DFT results

Q: What does HSE06+D3(BJ) give for a substitutional chlorine impurity at the bromine site (ClBr) in CuAs$_7$PS$_7$Br (No. 14) (site fraction 1/4)?
A: The substitution energy is -0.2 eV.

Q: What does DFT (LDA) give for a substitutional antimony impurity at the tellurium site (SbTe) in Cd$_3$HgTe$_4$ (No. 121) (site fraction 1/16) (remark: doubtful: it includes the strain energy of another functional's geometry)?
A: The substitution energy is 1.3 eV.

Task: estimate the DFT (r2SCAN) result for a substitutional iodine impurity at the selenium site (ISe) in Mg$_2$CdZnSe$_4$ (No. 121) (site fraction 1/16).
Answer: substitution energy 2.0 eV

Task: estimate the DFT (r2SCAN) result for a substitutional bismuth impurity at the niobium site (BiNb) in monoclinic wolframite scandium niobate (site fraction 1/4).
Answer: substitution energy 7.4 eV

Task: estimate the vdW-DF3-opt2 result for a substitutional zirconium impurity at the lanthanum site (ZrLa) (3-fold site) in La$_7$Pt$_2$Te$_2$ (No. 44) (site fraction 1/21) (remark: doubtful: it includes the strain energy of another functional's geometry).
Answer: substitution energy 1.6 eV

Q: What does DFT-PBEsol give for a substitutional iron impurity at the aluminum site (FeAl) (site 1 of 2) in In$_4$Al$_2$P$_3$As$_3$ (No. 156) (site fraction 1/8)?
A: The substitution energy is 2.4 eV.

Task: estimate the DFT-PBEsol result for a substitutional sulfur impurity at the oxygen site (SO) (site 1 of 4) in MgNiP$_2$O$_7$ (No. 5) (site fraction 1/21).
Answer: substitution energy 4.5 eV

Task: estimate the PET-OMat-S (machine-learned potential) result for a substitutional nickel impurity at the palladium site (NiPd) in BaCa$_3$Pd (No. 107) (site fraction 1/5).
Answer: substitution energy 1.3 eV

Task: estimate the hybrid DFT (HSE06) result for a substitutional calcium impurity at the barium site (CaBa) in Ba$_2$SrMgO (No. 123) (site fraction 1/12).
Answer: substitution energy -0.1 eV

Task: estimate the PET-OMat-S (machine-learned potential) result for a substitutional niobium impurity at the tantalum site (NbTa) in Ti$_3$Ta$_2$C$_4$ (No. 12) (site fraction 1/6).
Answer: substitution energy 0.2 eV

Q: What does rMS-RPBEl give for a substitutional iridium impurity at the sulfur site (IrS) in gallium(II) sulfide (No. 166) (site fraction 1/14) (remark: doubtful: it includes the strain energy of another functional's geometry)?
A: The substitution energy is 4.5 eV.

Task: estimate the r²SCAN+rVV10 result for a substitutional magnesium impurity at the silver site (MgAg) (next to 12 Ag) in NiAg$_7$ (No. 225) (site fraction 1/28).
Answer: substitution energy -0.5 eV